In$_{0.3125}$Ga$_{0.6875}$As–Al$_{0.5}$Ga$_{0.5}$As$_{0.625}$Sb$_{0.375}$ heterointerface, (001) orientation, at the in-plane lattice constant of GaAs by HSE06 + SOC => barrier height for electrons going from In$_{0.3125}$Ga$_{0.6875}$As to Al$_{0.5}$Ga$_{0.5}$As$_{0.625}$Sb$_{0.375}$ 0.581 eV, barrier height for holes going from In$_{0.3125}$Ga$_{0.6875}$As to Al$_{0.5}$Ga$_{0.5}$As$_{0.625}$Sb$_{0.375}$ -0.184 eV, calculated band gap E$_g$ of In$_{0.3125}$Ga$_{0.6875}$As 0.878 eV, calculated band gap E$_g$ of Al$_{0.5}$Ga$_{0.5}$As$_{0.625}$Sb$_{0.375}$ 1.28 eV
cadmium selenide–Zn$_{0.4375}$Cd$_{0.4375}$Mg$_{0.125}$Se heterointerface, (001) orientation, at the in-plane lattice constant of Zn$_{0.125}$Cd$_{0.875}$Se by HSE06 + SOC => barrier height for electrons going from CdSe to Zn$_{0.4375}$Cd$_{0.4375}$Mg$_{0.125}$Se 0.382 eV, barrier height for holes going from CdSe to Zn$_{0.4375}$Cd$_{0.4375}$Mg$_{0.125}$Se 0.0217 eV, calculated band gap E$_g$ of CdSe 1.37 eV, calculated band gap E$_g$ of Zn$_{0.4375}$Cd$_{0.4375}$Mg$_{0.125}$Se 1.78 eV
GaAs/Al0.3125Ga0.6875As0.8125P0.1875 on GaAs(001) by HSE06 + SOC => barrier height for electrons going from GaAs to Al$_{0.3125}$Ga$_{0.6875}$As$_{0.8125}$P$_{0.1875}$ 0.322 eV, barrier height for holes going from GaAs to Al$_{0.3125}$Ga$_{0.6875}$As$_{0.8125}$P$_{0.1875}$ 0.238 eV, calculated band gap E$_g$ of GaAs 1.30 eV, calculated band gap E$_g$ of Al$_{0.3125}$Ga$_{0.6875}$As$_{0.8125}$P$_{0.1875}$ 1.86 eV
In$_{0.4375}$Ga$_{0.5625}$As–In$_{0.4375}$Al$_{0.375}$Ga$_{0.1875}$As heterointerface, (001) orientation, at the in-plane lattice constant of In$_{0.9375}$Al$_{0.0625}$P by HSE06 + SOC => barrier height for electrons going from In$_{0.4375}$Ga$_{0.5625}$As to In$_{0.4375}$Al$_{0.375}$Ga$_{0.1875}$As 0.356 eV, barrier height for holes going from In$_{0.4375}$Ga$_{0.5625}$As to In$_{0.4375}$Al$_{0.375}$Ga$_{0.1875}$As 0.214 eV, calculated band gap E$_g$ of In$_{0.4375}$Ga$_{0.5625}$As 0.677 eV, calculated band gap E$_g$ of In$_{0.4375}$Al$_{0.375}$Ga$_{0.1875}$As 1.25 eV
In$_{0.25}$Ga$_{0.75}$As–aluminum arsenide heterointerface, (110) orientation, at the in-plane lattice constant of GaAs by HSE06 + SOC => barrier height for electrons going from In$_{0.25}$Ga$_{0.75}$As to AlAs 0.288 eV, barrier height for holes going from In$_{0.25}$Ga$_{0.75}$As to AlAs 0.705 eV, calculated band gap E$_g$ of In$_{0.25}$Ga$_{0.75}$As 0.976 eV, calculated band gap E$_g$ of AlAs 1.97 eV
indium arsenide–Zn$_{0.625}$Cd$_{0.375}$S$_{0.0625}$Se$_{0.625}$Te$_{0.3125}$ heterointerface, (110) orientation, at the in-plane lattice constant of InAs by HSE06 + SOC (remark: this method failed a lab check: barrier for electrons) => barrier height for electrons going from InAs to Zn$_{0.625}$Cd$_{0.375}$S$_{0.0625}$Se$_{0.625}$Te$_{0.3125}$ 0.564 eV
InP/In0.875Al0.125As0.3125P0.6875 on InP(001) by HSE06 + SOC => barrier height for electrons going from InP to In$_{0.875}$Al$_{0.125}$As$_{0.3125}$P$_{0.6875}$ 0.0215 eV, barrier height for holes going from InP to In$_{0.875}$Al$_{0.125}$As$_{0.3125}$P$_{0.6875}$ -0.118 eV, calculated band gap E$_g$ of InP 1.38 eV, calculated band gap E$_g$ of In$_{0.875}$Al$_{0.125}$As$_{0.3125}$P$_{0.6875}$ 1.29 eV
In$_{0.25}$Ga$_{0.75}$As–In$_{0.25}$Al$_{0.75}$As$_{0.4375}$P$_{0.5625}$ heterointerface, (001) orientation, at the in-plane lattice constant of In$_{0.125}$Al$_{0.875}$As by HSE06 + SOC => barrier height for electrons going from In$_{0.25}$Ga$_{0.75}$As to In$_{0.25}$Al$_{0.75}$As$_{0.4375}$P$_{0.5625}$ 0.367 eV, barrier height for holes going from In$_{0.25}$Ga$_{0.75}$As to In$_{0.25}$Al$_{0.75}$As$_{0.4375}$P$_{0.5625}$ 0.642 eV, calculated band gap E$_g$ of In$_{0.25}$Ga$_{0.75}$As 0.908 eV, calculated band gap E$_g$ of In$_{0.25}$Al$_{0.75}$As$_{0.4375}$P$_{0.5625}$ 1.92 eV
In$_{0.25}$Al$_{0.625}$Ga$_{0.125}$As$_{0.25}$P$_{0.75}$–In$_{0.3125}$Ga$_{0.6875}$As heterointerface, (001) orientation, at the in-plane lattice constant of In$_{0.5625}$Al$_{0.4375}$P by HSE06 + SOC => barrier height for electrons going from In$_{0.25}$Al$_{0.625}$Ga$_{0.125}$As$_{0.25}$P$_{0.75}$ to In$_{0.3125}$Ga$_{0.6875}$As -0.387 eV, barrier height for holes going from In$_{0.25}$Al$_{0.625}$Ga$_{0.125}$As$_{0.25}$P$_{0.75}$ to In$_{0.3125}$Ga$_{0.6875}$As -0.693 eV, calculated band gap E$_g$ of In$_{0.25}$Al$_{0.625}$Ga$_{0.125}$As$_{0.25}$P$_{0.75}$ 1.93 eV, calculated band gap E$_g$ of In$_{0.3125}$Ga$_{0.6875}$As 0.849 eV
GaAs/AlAs0.25P0.75 on GaAs(001) by HSE06 + SOC => barrier height for electrons going from GaAs to AlAs$_{0.25}$P$_{0.75}$ -0.247 eV, barrier height for holes going from GaAs to AlAs$_{0.25}$P$_{0.75}$ 0.813 eV, calculated band gap E$_g$ of GaAs 1.30 eV, calculated band gap E$_g$ of AlAs$_{0.25}$P$_{0.75}$ 1.87 eV
Mg$_{0.0625}$Cd$_{0.0625}$Zn$_{0.875}$O–zinc oxide heterointerface, (0001) orientation, at the in-plane lattice constant of ZnO by HSE06 + SOC => barrier height for electrons going from Mg$_{0.0625}$Cd$_{0.0625}$Zn$_{0.875}$O to ZnO 0.0644 eV, calculated band gap E$_g$ of Mg$_{0.0625}$Cd$_{0.0625}$Zn$_{0.875}$O 2.43 eV, calculated band gap E$_g$ of ZnO 2.47 eV
In$_{0.75}$Al$_{0.25}$As–In$_{0.75}$Ga$_{0.25}$As heterointerface, (001) orientation, at the in-plane lattice constant of In$_{0.75}$Ga$_{0.25}$As by HSE06 + SOC => barrier height for electrons going from In$_{0.75}$Al$_{0.25}$As to In$_{0.75}$Ga$_{0.25}$As -0.310 eV, barrier height for holes going from In$_{0.75}$Al$_{0.25}$As to In$_{0.75}$Ga$_{0.25}$As -0.119 eV, calculated band gap E$_g$ of In$_{0.75}$Al$_{0.25}$As 0.853 eV, calculated band gap E$_g$ of In$_{0.75}$Ga$_{0.25}$As 0.423 eV